First-principles data

Compound, Case, Functional, Remark, ε(-/2-) − E_v [eV]
oxygen interstitial (O_i) in a-In-Ga-Zn-O with In:Ga:Zn = 2:1:3, "at a site where it rests at charge 0 as a peroxide ion, with O bonded to Ga at 1.91 Å, In at 2.38 Å, and O bonded to Zn at 2.01 Å, Zn at 2.02 Å, Zn at 2.15 Å", HSE06 (relaxed in HSE06), "a learned potential made the glass; not checked against measurements, and a related check on crystals missed; one site in one model; includes a lasting rearrangement of the glass", 0.77